Meep, on r²SCAN predicts that Nd3Dy3Pb2C2 (space group R-3m) has a wire-grid polarisation extinction ratio for 365 nm light of 35.4 dB and a wire grid polarizer transmission (365 nm) of 64 %.
Meep, on r²SCAN+rVV10 with the gap of HSE06 gives ordered GeSb$_{0.5}$As$_{1.5}$ (space group Pbam, #55) a wire-grid polarisation extinction ratio for 365 nm light of 66.7 dB and a wire grid polarizer transmission (365 nm) of 58 %.
Meep, on r²SCAN+U with the gap of HSE06 gives La2CuFeO6 (space group R-3) a wire-grid polarisation extinction ratio for 365 nm light of 5.3 dB and a wire grid polarizer transmission (365 nm) of 75 %.
Meep, on r²SCAN predicts that U3O8 (space group P-62m) has a wire-grid polarisation extinction ratio for 365 nm light of 14.1 dB and a wire grid polarizer transmission (365 nm) of 75 %.
Meep, on r²SCAN+U with the gap of HSE06 gives Pb₂FeMoO₆ (space group C2/m) a wire-grid polarisation extinction ratio for 365 nm light of 11.3 dB and a wire grid polarizer transmission (365 nm) of 79 %.
Meep, on r²SCAN gives the gadolinium nickel oxide GdNi$_2$O$_4$ (space group Fd$\bar{3}$m, #227) a wire-grid polarisation extinction ratio for 365 nm light of 7.0 dB and a wire grid polarizer transmission (365 nm) of 77 %.
Meep, on r²SCAN+rVV10 with the gap of HSE06 gives the scandium tin selenide Sc$_2$SnSe$_4$ (space group R$\bar{3}$m, #166) a wire-grid polarisation extinction ratio for 365 nm light of 59.5 dB and a wire grid polarizer transmission (365 nm) of 57 %.
Meep, on r²SCAN gives Sc3Os3Ge2B (space group P-62m) (gap: HSE06, wavelength: 365, period: 100, width: 30, height: 120) a wire-grid polarisation extinction ratio for 365 nm light of 38.9 dB and a wire grid polarizer transmission (365 nm) of 67 %.
Meep, on r²SCAN with the gap of HSE06 gives the magnesium vanadium iridium antimonide MgV$_2$Ir$_3$Sb$_3$ (space group Imm2, #44) a wire-grid polarisation extinction ratio for 365 nm light of 51.3 dB and a wire grid polarizer transmission (365 nm) of 59 %.
Meep, on r²SCAN predicts that intermetallic IrCuAl$_3$ (space group P3m1, #156) has a wire-grid polarisation extinction ratio for 365 nm light of 29.8 dB and a wire grid polarizer transmission (365 nm) of 65 %.
Meep, on PBEsol gives the niobium phosphide NbP$_2$ (space group C2/m, #12) (gap: HSE06, wavelength: 365, period: 100, width: 30, height: 150) a wire-grid polarisation extinction ratio for 365 nm light of 58.6 dB and a wire grid polarizer transmission (365 nm) of 57 %.
Meep, on r²SCAN predicts that the tungsten molybdenum rhenium carbide W$_5$Mo$_4$Re$_3$C$_{12}$ (space group P$\bar{6}$, #174) has a wire-grid polarisation extinction ratio for 365 nm light of 57.8 dB and a wire grid polarizer transmission (365 nm) of 58 %.
Meep, on r²SCAN predicts that the hafnium nitride Hf$_2$N (space group P4$_2$/mnm, #136) has a wire-grid polarisation extinction ratio for 365 nm light of 24.7 dB and a wire grid polarizer transmission (365 nm) of 66 %.
Meep, on r²SCAN+rVV10 predicts that the iridium telluride Ir$_2$Te$_5$ (space group P1, #1) (gap: HSE06, wavelength: 365, period: 100, width: 30, height: 150) has a wire-grid polarisation extinction ratio for 365 nm light of 43.7 dB and a wire grid polarizer transmission (365 nm) of 62 %.
Meep, on r²SCAN+U with the gap of HSE06 gives CuAu2O4 (space group P21/c) a wire-grid polarisation extinction ratio for 365 nm light of 7.2 dB and a wire grid polarizer transmission (365 nm) of 85 %.
Meep, on PBEsol predicts that intermetallic YGaAl (space group P6$_3$/mmc, #194) (gap: HSE06, wavelength: 365, period: 100, width: 30, height: 150) has a wire-grid polarisation extinction ratio for 365 nm light of 35.2 dB and a wire grid polarizer transmission (365 nm) of 66 %.
Meep, on r²SCAN gives intermetallic LaRu$_2$Sn$_2$ (space group P4/nmm, #129) a wire-grid polarisation extinction ratio for 365 nm light of 22.7 dB and a wire grid polarizer transmission (365 nm) of 65 %.
Meep, on r²SCAN gives Ta2ReAu3 (space group P4/nmm) a wire-grid polarisation extinction ratio for 365 nm light of 42.9 dB and a wire grid polarizer transmission (365 nm) of 62 %.
Meep, on r²SCAN with the gap of HSE06 gives AgSi$_2$P$_3$ (space group Cmc2$_1$, #36) a wire-grid polarisation extinction ratio for 365 nm light of 32.9 dB and a wire grid polarizer transmission (365 nm) of 59 %.
Meep, on r²SCAN with the gap of VASP's G0W0 from r²SCAN gives ZnMn3O7 (space group R-3) (gap: G0W0, wavelength: 365, period: 100, width: 30, height: 150) a wire-grid polarisation extinction ratio for 365 nm light of 2.2 dB and a wire grid polarizer transmission (365 nm) of 93 %.
Meep, on r²SCAN with the gap of G0W0 from r²SCAN predicts that PtIrHfScSb$_2$ (space group R3m, #160) (gap: G0W0, wavelength: 365, period: 100, width: 30, height: 150) has a wire-grid polarisation extinction ratio for 365 nm light of 45.5 dB and a wire grid polarizer transmission (365 nm) of 61 %.
Meep, on r²SCAN with the gap of HSE06 gives 3R-MoTe$_2$ a wire-grid polarisation extinction ratio for 365 nm light of 46.9 dB and a wire grid polarizer transmission (365 nm) of 60 %.
Meep, on r²SCAN predicts that TiTaRe2 (space group R-3m) (gap: HSE06, wavelength: 365, period: 100, width: 27, height: 150) has a wire-grid polarisation extinction ratio for 365 nm light of 52.5 dB and a wire grid polarizer transmission (365 nm) of 65 %.
Meep, on r²SCAN gives the rhenium hydride Re$_3$H (space group R$\bar{3}$c, #167) a wire-grid polarisation extinction ratio for 365 nm light of 48.6 dB and a wire grid polarizer transmission (365 nm) of 58 %.